Crystal; Space group; System; Method; Result
CuLaO5SrTl; No. 39; double counting: following, kelvin: 600; PBEsol+DMFT at 600 K, paramagnetic; "E_g (DMFT, paramagnetic) 0.0 eV; DMFT quasiparticle mass enhancement m*/m_b 3.1; linear specific-heat coefficient γ (DMFT, per f.u.) 8.3 mJ/(mol K²); DMFT long-time local moment along one axis in the paramagnetic state, maximum over sites 0.4 μB; maximum root-mean-square z component of the instantaneous local moment in DMFT 0.85 μB"
C14 Mn2Ti; -; double counting: fixed, kelvin: 600; PBEsol+DMFT at 600 K with a fixed double counting, paramagnetic; "E_g (DMFT, paramagnetic) 0.0 eV; DMFT quasiparticle mass enhancement m*/m_b 2.0; linear specific-heat coefficient γ (DMFT, per f.u.) 25.8 mJ/(mol K²); DMFT long-time local moment along one axis in the paramagnetic state, maximum over sites 1.0 μB; maximum root-mean-square z component of the instantaneous local moment in DMFT 2.33 μB"
NiS4V2; No. 227; double counting: fixed, kelvin: 600; PBEsol+DMFT at 600 K with a fixed double counting, paramagnetic; "E_g (DMFT, paramagnetic) 0.0 eV; DMFT quasiparticle mass enhancement m*/m_b 1.7; linear specific-heat coefficient γ (DMFT, per f.u.) 24.9 mJ/(mol K²); DMFT long-time local moment along one axis in the paramagnetic state, maximum over sites 0.7 μB; maximum root-mean-square z component of the instantaneous local moment in DMFT 1.97 μB"
CoGeIrMn; No. 216; double counting: fixed, kelvin: 1200; PBEsol+DMFT at 1200 K with a fixed double counting, paramagnetic; "E_g (DMFT, paramagnetic) 0.0 eV; DMFT long-time local moment along one axis in the paramagnetic state, maximum over sites 3.5 μB; maximum root-mean-square z component of the instantaneous local moment in DMFT 3.64 μB"